| Compound | Symmetry | System | lab value | Method | Remark | Result |
|---|---|---|---|---|---|---|
| γ-InSe | R3m, #160 | biaxially strained by +0.5% in the (0001) plane | - | PET-MAD-S 1.6+D3(BJ) (machine-learned potential) | - | lowest optical phonon at the zone centre (negative if imaginary) 36.44 cm⁻¹ |
| 1T-HfSe2 | P-3m1, #164 | - | - | DFT (LDA) | - | lowest optical phonon at the zone centre (negative if imaginary) 98.69 cm⁻¹ |
| WS2 | - | two-dimensional (2D) nanosheet, biaxial strain ε_∥ = +3% | - | Stillinger-Weber (force field) | - | lowest optical phonon at the zone centre (negative if imaginary) 275.5 cm⁻¹ |
| CoNiAl2 | P4/mmm, #123 | biaxially strained by +1.2% in the (100) plane | - | DFT-PBEsol | - | lowest optical phonon at the zone centre (negative if imaginary) 179.9 cm⁻¹ |
| WRu3 | Pmmm, #47 | - | - | PET-OMat-S (machine-learned potential) | - | lowest optical phonon at the zone centre (negative if imaginary) 79.96 cm⁻¹ |
| Hg2Zn2S3Te | P3m1 | - | - | Stillinger-Weber (force field) | - | lowest optical phonon at the zone centre (negative if imaginary) 36.72 cm⁻¹ |
| Sb3As | R-3m | +3% biaxial strain in the (0001) plane, other dimensions held | - | DFT (LDA) | - | lowest optical phonon at the zone centre (negative if imaginary) 49.43 cm⁻¹ |
| InBiPBr | - | two-dimensional (2D) nanosheet, biaxial strain ε_∥ = +1% | - | DFT-PBE | - | lowest optical phonon at the zone centre (negative if imaginary) 51.26 cm⁻¹ |
| tetragonal WSi2 | I4/mmm | -1% biaxial strain in the (001) plane | - | DFT-PBEsol | - | lowest optical phonon at the zone centre (negative if imaginary) 273.7 cm⁻¹ |
| Sc3TiN4 | Pm-3m, #221 | - | - | DFT-PBE | - | lowest optical phonon at the zone centre (negative if imaginary) 228.7 cm⁻¹ |
| SnGeSi4 | Imm2, #44 | - | - | DFT-PBEsol | - | lowest optical phonon at the zone centre (negative if imaginary) 72.48 cm⁻¹ |
| Al5P3As2 | R3m, #160 | - | - | PET-OMat-S (machine-learned potential) | - | lowest optical phonon at the zone centre (negative if imaginary) 55.60 cm⁻¹ |
| TaHfC2 | P4/mmm | - | - | DFT-PBEsol | - | lowest optical phonon at the zone centre (negative if imaginary) 162.5 cm⁻¹ |
| gamma′-Co4N | - | - | - | DFT-PBEsol | - | lowest optical phonon at the zone centre (negative if imaginary) 107.2 cm⁻¹ |
| LiIn | Fd-3m | - | - | DFT (r2SCAN) | - | lowest optical phonon at the zone centre (negative if imaginary) 133.5 cm⁻¹ |
| chalcopyrite CuGaTe2 | I-42d, #122 | biaxially strained by -1.6% in the (001) plane | - | PET-OMAD-S (machine-learned potential) | - | lowest optical phonon at the zone centre (negative if imaginary) 51.69 cm⁻¹ |
| CsCl-type MgAg | - | uniaxial [110] strain of +3%, laterally clamped | - | EAM (force field) | - | lowest optical phonon at the zone centre (negative if imaginary) 207.9 cm⁻¹ |
| double hexagonal close-packed Mg | - | - | - | DFT-PBEsol | - | lowest optical phonon at the zone centre (negative if imaginary) 88.45 cm⁻¹ |
| HfSiO4 | Cmmm, #65 | - | HfSiO4 (phase not stated): electronic permittivity 3.8 | DFT-PBEsol | - | lowest optical phonon at the zone centre (negative if imaginary) 141.8 cm⁻¹; mean electronic relative permittivity 4.320; long-wavelength refractive index (mean over directions) 2.079 |
| AlB2N3 | P63mc | +1% biaxial strain in the (0001) plane, other dimensions held | - | DFT (LDA) | - | lowest optical phonon at the zone centre (negative if imaginary) 124.7 cm⁻¹; mean electronic relative permittivity 4.840 |
| ferroelectric LiNbO3 | R3c, #161 | under an applied pressure of 3 GPa | - | SevenNet-0+D3(BJ) (machine-learned potential) | - | lowest optical phonon at the zone centre (negative if imaginary) 138.7 cm⁻¹ |
| L12-ordered Fe3Pt | - | - | - | SevenNet-0 (machine-learned potential) | - | lowest optical phonon at the zone centre (negative if imaginary) 78.23 cm⁻¹ |
| TiMoN2 | P-3m1, #164 | - | - | MACE-MPA-0 (machine-learned potential) | - | lowest optical phonon at the zone centre (negative if imaginary) 64.81 cm⁻¹ |
| CdSnSeTe | Pmm2, #25 | lattice fixed to that of CdZnSeTe | - | PET-OMat-S (machine-learned potential) | - | lowest optical phonon at the zone centre (negative if imaginary) -60.85 cm⁻¹ |
| wurtzite CdSe | P63mc, #186 | -3% [0001] uniaxial strain | - | optB88-vdW | - | lowest optical phonon at the zone centre (negative if imaginary) 31.79 cm⁻¹ |
| orthorhombic IrSi | - | sheared by +4.5% between the [100] and [010] axes | - | DFT-PBE | - | lowest optical phonon at the zone centre (negative if imaginary) 79.05 cm⁻¹ |
| ZrW2HfSi4 | Pm | - | - | SevenNet-l3i5 (machine-learned potential) | doubtful: it relaxed to a cell whose proportions differ from the given one's by over 8% | lowest optical phonon at the zone centre (negative if imaginary) 94.41 cm⁻¹ |
| TiBiFe2O6 | R3, #146 | - | - | CHGNet 0.3.0 (machine-learned potential) | - | lowest optical phonon at the zone centre (negative if imaginary) 86.45 cm⁻¹ |
| SnMoO5 | Pm, #6 | - | - | PET-OMAD-S (machine-learned potential) | - | lowest optical phonon at the zone centre (negative if imaginary) -231.7 cm⁻¹ |
| HAuO2 | Pmn21 | - | - | MACE-MPA-0 (machine-learned potential) | doubtful: it relaxed to a cell whose proportions differ from the given one's by over 8% | lowest optical phonon at the zone centre (negative if imaginary) 15.94 cm⁻¹ |
| TlLuTe2 | R-3m, #166 | - | - | DFT-PBE | - | lowest optical phonon at the zone centre (negative if imaginary) 37.91 cm⁻¹ |
| SnSi5 | P3m1 | - | - | PET-OMat-S (machine-learned potential) | - | lowest optical phonon at the zone centre (negative if imaginary) 66.14 cm⁻¹ |